DFT results

When C14H12Cl2N2O (P-1) is calculated with DFT (r2SCAN), the r2SCAN gap without the coupling is 2.46 eV.
When monoclinic N2SrV (P21/c, No. 14) is calculated with DFT (r2SCAN), the r2SCAN gap without the coupling is 0.46 eV.
We ran DFT (r2SCAN) on tetragonal In2Po4Ra (I422, No. 97) and found that its r2SCAN gap without the coupling is 0.60 eV.
When orthorhombic O4SeZn (Pmn21, No. 31) is calculated with DFT (r2SCAN), the r2SCAN gap without the coupling is 3.22 eV.
We ran DFT (r2SCAN) on orthorhombic H8N2O4S (Pnma, No. 62) and found that its r2SCAN gap without the coupling is 5.92 eV.
We ran DFT (r2SCAN) on rhombohedral CaMgO6Ti2 (R3, No. 146) and found that its r2SCAN gap without the coupling is 4.00 eV.
We ran DFT (r2SCAN) on orthorhombic FIO2 (P212121, No. 19) and found that its r2SCAN gap without the coupling is 3.41 eV.
We ran DFT (r2SCAN) on monoclinic Ag2Cd3Cl8 (C2/m, No. 12) and found that its r2SCAN gap without the coupling is 2.93 eV.
When rhombohedral AcBiCd2O6 (R3, No. 146) is calculated with DFT (r2SCAN), the r2SCAN gap without the coupling is 1.26 eV.
We ran DFT (r2SCAN) on monoclinic Ac2BiRb3S6 (C2/m, No. 12) and found that its r2SCAN gap without the coupling is 3.31 eV.
When monoclinic CrO4Tl2 (C2/m, No. 12) is calculated with DFT (r2SCAN), the r2SCAN gap without the coupling is 2.41 eV.
We ran DFT (r2SCAN) on Rb3Bi2ScS6 (C2/m) and found that its r2SCAN gap without the coupling is 2.23 eV.
When tetragonal InLi2S4Tl (I-4, No. 82) is calculated with DFT (r2SCAN), the r2SCAN gap without the coupling is 1.98 eV.
We ran DFT (r2SCAN) on monoclinic Cs2Mo3O10 (C2/c, No. 15) and found that its r2SCAN gap without the coupling is 3.83 eV.
When rhombohedral FHNa2 (R-3m, No. 166) is calculated with DFT (r2SCAN), the r2SCAN gap without the coupling is 4.13 eV.
We ran DFT (r2SCAN) on orthorhombic Br4O4ScY3 (Amm2, No. 38) and found that its r2SCAN gap without the coupling is 4.23 eV.